Computed values

Task: estimate the r2SCAN result for Co at the Σ5 (001) twist grain boundary in fcc Cu (most stable site, one solute atom per 0.64 nm²).
Answer: shortest Co-Cu distance from the solute 2.59 Å, Bader charge of the Co solute 0.24 e, Hirshfeld magnetic moment of the Co solute 1.93 μB and Voronoi volume of the Co solute 13.1 Å³